DFT results

PbCd5Se4Te2 (space group P3m1) was studied in r2SCAN, where its computed band gap equals 0.83 eV.